1. Ru(0001)-(2×2) with 0.25 ML of O in hcp sites, surface Ru atom (bonded to H, O and 9 Ru; 1.1 Å below the adsorbate-free surface's top heavy atom; one of 2 alike) beside reacted SiH3(NEt2) (split into C4H11NSi (on O and Ru) and 2 × H (on Ru)), adsorbate coverage of 0.99 per nm²: r2SCAN+rVV10 (remark: other products may be lower) ruthenium–hydrogen bond length 1.88 Å, ruthenium–oxygen bond length 2.02 Å, minimum Ru–Ru bond length 2.60 Å, max. Ru-Ru bond distance 2.82 Å